{"formula": "K₂O₄Rb₂Ru", "sg": "C2/m", "xc": "r2SCAN", "ΔHf [eV/atom]": -1.38}
{"formula": "AsKTc", "sg": "P4/nmm", "xc": "r2SCAN+rVV10", "ΔHf [eV/atom]": -0.31}
{"formula": "Rb2CrF4", "sg": "P21/c", "xc": "r2SCAN+U+rVV10", "ΔHf [eV/atom]": -2.87}
{"formula": "La2Os2S", "sg": "P63/mmc", "xc": "r2SCAN+rVV10", "ΔHf [eV/atom]": -0.98}